| crystal | symmetry | theory | density of states within about 0.2 eV of the Fermi level [states/eV per atom] |
|---|---|---|---|
| Co3PdSi4 | R3 | WC | 0.433 |